Computed values

crystal  case  functional  remark  C_Q(⁷¹Ga) [MHz]
amorphous InGaZnO4  Ga atom (bonded to 4 O at 1.83 to 1.86 Å) (the lower in coupling of 2 such), defect-free, quenched sample 1  r²SCAN with semicore states  such values missed their lab check; a learned potential made the glass  -11.7